According to optB88-vdW//rev-vdW-DF2, the reaction Ti(N(CH3)2)2Cl2* → Ti(N(CH3)2)2Cl* + Cl* on Si-terminated C54-TiSi2(111) precovered with 8.8 Cl per nm² (in-plane cell area 1.36 nm²) (remark: the same calculation in rev-vdW-DF2 missed its lab check on clean surfaces' barriers; the barrier may be too high, as the path starts above the reactants' lowest state; the saddle has no imaginary mode on a rigid slab; the surface itself rearranges; counts from the reactant's rearranged layer; the top may be too high, as its layer is in a higher form than the reactant's; the search may have missed a lower arrangement of the layer; may include a further rebuilding of the surface; it binds differently on the clean surface) has a ΔΔE_TS (covered − clean, each vs. gas phase) of 2.01 eV. According to ωB97M-V/C-PCM//B3LYP-D4, the aqueous cleavage of the As-O bond of As(OH)2-OAs(OH)2 (a cluster model of the native oxide of a III-V compound of As) by OH⁻ (explicit solvation by 3 further H2O, 1 mol dm⁻³ etchant, by an associative mechanism) (remark: this method missed its lab check; the change with temperature is unreliable) has a log10(k_Eyring/s⁻¹) per bond at 80 °C with 1 mol/L etchant of 6.3. According to harmonic transition-state theory on RPBE//rev-vdW-DF2, bond scission in CH3OH* to give CH3* and OH* on ZrSi2(021) with Si termination (axis convention c < a < b) (remark: a lower path, on which other bonds change too, may exist) has a decadic logarithm of the forward rate coefficient in s⁻¹ at 200 °C of -0.2, a decadic logarithm of the forward rate coefficient in s⁻¹ at 300 °C of 2.2, a decadic logarithm of the forward rate coefficient in s⁻¹ at 400 °C of 4.0, a log10 k_b (s⁻¹ per site, unit coverages) at 300 °C of -15.7 and a log10 of the reactive sticking coefficient at 300 °C of -12.7. At the r2SCAN+rVV10 level, the 6-cation-layer rutile (P42/mnm) GeO2(100) slab in vacuum (2×2 in-plane cell, uptake of 5 H2O per face per 51 Å²) (remark: not checked against measurements) shows an energy above the bulk rutile polymorph (P42/mnm) plus free H2O at 0 K of -96.1 meV per cation. At the PBEsol on HSE06 geometries level, a pair made of a Ga-on-Al substitution and an O vacancy (GaAl–VO) in theta-aluminum(III) oxide (charge +1, spin 1/2, on the Al site with 4 O at a mean 1.77 Å and the O site with 3 Al at a mean 1.83 Å, about Cs symmetry, nucleus: O with 3 Al at 1.77 to 1.89 Å, 3.39 Å from the atom with the most spin, mean of 2 alike) (remark: this charge is never the stable one) shows a ¹⁷O isotropic hyperfine coupling constant of -6.15 MHz, a ¹⁷O anisotropic hfi parameter (A∥ − a)/2 of -1.79 MHz, an oxygen-17 quadrupole coupling constant (QCC) of 3.36 MHz and a N↑ − N↓ in the atom's Voronoi cell of 0.015 electrons. At the HSE06+D3(BJ)//r2SCAN+rVV10 level, 6-atom palladium cluster on an unsupported MoS2 monolayer with one out of 16 upper-layer S atoms missing (lowest-energy geometry found, no chemical reaction with the support) (remark: the same calculation in r2SCAN+rVV10 missed its lab check) shows an E_b = (E_slab + n E_atom − E_cluster/slab)/n of 2.96 eV. According to r2SCAN+rVV10 on r2SCAN geometries, a single interstitial Rh atom in a-SrTiO3 (net charge 0, mean of per-cell minimum-energy sites) (remark: not checked against measurements; a learned potential made the glass) has a dissolution energy relative to bulk Rh of 2.45 eV and a formation energy with μ_Rh set to the energy of an isolated Rh atom of -3.34 eV. According to DFT-PBEsol, the band of the O-H stretch of hydrogen-bonded OH bonded to Ga and In (one mode per cell) at the reacting site after the step O-ZrCl3* + H2O → O-ZrCl2(OH)* + HCl (earlier: ZrCl4 binds at O-H and loses Cl as HCl) on amorphous InGaZnO4 surface with 6.9 OH groups per nm² (in-plane cell area of 1.2 nm²) (remark: not checked against measurements; one small patch, and a learned potential made the glass; other bonds also changed, which the equation doesn't show; the product may have lower forms; rough, from few k-points) has an integrated IR absorption intensity per cell, summed over both in-plane polarisations of 2400 km/mol. According to transition-state theory on r2SCAN+rVV10 with PBEsol's prefactor, a single Cu adatom on Rh(111) covered by one pseudomorphic Co layer (remark: not checked against measurements; the search for paths was incomplete; a lower site may have been missed; the added element's arrangement is assumed; only a scale, as the barrier is under 3 kT) has an adatom hop rate per path along the easy diffusion direction at 25 °C of 1.1e+12 s⁻¹, an adatom hop rate per path along the easy diffusion direction at 100 °C of 1.3e+12 s⁻¹, an adatom hop rate per path along the easy diffusion direction at 250 °C of 1.5e+12 s⁻¹ and an adatom hop rate per path along the easy diffusion direction at 400 °C of 1.7e+12 s⁻¹. At the RPBE//r2SCAN+rVV10 level, the etch step *GaF + HCl(g) → *GaF-Cl + H (on 1 N), where Cl is shared with Ga (HCl splitting its H-Cl bond) on GaN(0001) with F at three quarters of a monolayer relative to the top Ga layer (initial bond lengths at one Ga site: Ga–F 1.77 Å, Ga–N 1.95, 1.97, 1.97 Å, cell area 1.05 nm²) (remark: not checked against measurements; the polar slab has an unscreened field) shows an adsorption energy of the reactant in the initial state, negative when bound of -0.03 eV. At the harmonic transition-state theory on rev-vdW-DF2 level, the reaction Ni(dmap)* → Ni* + dmap* on Ni(111) (dmap: 1-dimethylamino-2-propoxide) (remark: this method missed its lab check on barriers; no saddle, as the path falls straight to the products) shows a decadic logarithm of the forward rate coefficient in s⁻¹ at 200 °C of 6.1, a decadic logarithm of the forward rate coefficient in s⁻¹ at 300 °C of 7.0, a decadic logarithm of the forward rate coefficient in s⁻¹ at 400 °C of 7.7 and a log10 k_b (s⁻¹ per site, unit coverages) at 300 °C of 10.3. According to DFT-r2SCAN, interstitial Al at the C core of the basal 90° Shockley partial in hexagonal SiC (carborundum) (space group P63mc) (4H polytype, Burgers vector 1/3⟨1-100⟩, line along ⟨11-20⟩, glide plane (0001), core structure: glide set, with the double-period reconstruction, one defect per 12.3 Å of line) (remark: this method missed its lab check in Si) has an E_b to the dislocation (E_b > 0 attractive), E_F at midgap, q_core = +1, q_bulk = +3 of 3.79 eV, a binding energy to the dislocation in charge state +3 (positive = attractive) of 1.74 eV, a binding energy to the dislocation in charge state +2 (positive = attractive) of 3.42 eV and a binding energy to the dislocation in charge state +1 (positive = attractive) of 4.71 eV. At the r2SCAN + one-dimensional multiphonon theory with HSE06 coupling level, a pair made of a S-on-O substitution and a Ga vacancy (SO–VGa) in beta-gallium sesquioxide (space group C2/m) (mean bond lengths 1.84 Å to the 4 O neighbours of the Ga site and 1.87 Å to the 3 Ga neighbours of the O site, net magnetization 1 μB at charge +2 and 0 μB at charge +1, metastable configuration of charge +1) (remark: it has rearranged away from the named sites; one charge is never the lowest (negative U); the same atoms are lower as another defect; from an extrapolated curve; near or past the s-wave limit, so it only shows fast capture; such values missed their lab check badly, and real capture can be far faster) shows an electron trapping cross-section at room temperature, direct multiphonon mechanism, trap charge +2 before capture of 8e-13 cm². At the r2SCAN ΔSCF on HSE06 geometries level, an O atom (bonded to 1 Si at 1.64 Å and 2 Zr at 2.13 to 2.23 Å; 4.9 Å from the defect's centre; 0.1 Å into the amorphous ZrO2 from the interface) at an O vacancy (charge +1; spin moment 1 μB; 2.8 Å into the amorphous ZrO2 from the interface) in a stack of amorphous ZrO2/amorphous SiO2 heterostructure (remark: atoms' shifts narrowly missed their lab check; one small model of the interface; the mean of any spin-split line; includes a wider rearrangement of the stack; atoms move off their sites) shows an O 1s XPS peak shift toward higher binding energy from the average position inside the amorphous ZrO2 before the defect is introduced of 1.01 eV. At the DD-PBE0 on HSE06 geometries level, In on Hf's site next to interstitial Cu in monoclinic HfO2 (space group P21/c) (charge -1, spin 1/2, about C1 symmetry, nucleus: In with 7 O at 2.16 to 2.34 Å and 1 Cu at 2.58 Å, part of the defect, 2.58 Å from the atom with the most spin) (remark: this charge is never the stable one) shows a ¹¹⁵In nuclear quadrupole coupling constant of -81.2 MHz and a N↑ − N↓ in the atom's Voronoi cell of 0.001 electrons. According to r2SCAN on HSE06 geometries, a Cr-on-Ti substitution (CrTi) in rutile (titanium(IV) oxide) (charge +1, spin 1/2, about C1 symmetry, nucleus: Ti with 6 O at 1.92 to 2.00 Å, 2.96 Å from the atom with the most spin) (remark: not checked against measurements) has a C_Q(⁴⁷Ti) of -22.7 MHz.